Compound & Symmetry & Functional & Result \\
\hline
AgAlPd$_{4}$ & P4/mmm, No. 123 & r2SCAN & imaginary dielectric function ε$_{2}$ (interband only) at 0.5 eV 41; imaginary dielectric function ε$_{2}$ (interband only) at 0.75 eV 30; imaginary dielectric function ε$_{2}$ (interband only) at 1 eV 23; imaginary dielectric function ε$_{2}$ (interband only) at 1.25 eV 18; imaginary dielectric function ε$_{2}$ (interband only) at 1.5 eV 15; imaginary dielectric function ε$_{2}$ (interband only) at 2 eV 14 \\
Al$_{5}$Ca$_{2}$ & C2/m, No. 12 & r2SCAN & imaginary dielectric function ε$_{2}$ (interband only) at 3 eV 17; imaginary dielectric function ε$_{2}$ (interband only) at 5 eV 3.9 \\